DFT results

* Si_Ga near the a-SiO$_2$/a-InGaZnO$_4$ interface, z = 1.8 Å into a-InGaZnO$_4$ (z = 0 at interface 2), bonding neighbors: 5 O: DFT-HSE06 (remark: one site in one model; shallow levels aren't counted) stable defect charge from VBM to CBM of amorphous InGaZnO$_4$ 1 e